Simulation summary

r2SCAN run on CuIrS2 (P21/m), (010) face, 12.5 Å thick film finished: ionization potential (IP) = 5.33 eV